Computed values

hexagonal FeSe / DFT-PBE (remark: without LO-TO splitting) / highest-frequency Γ mode without LO–TO splitting: 179 1/cm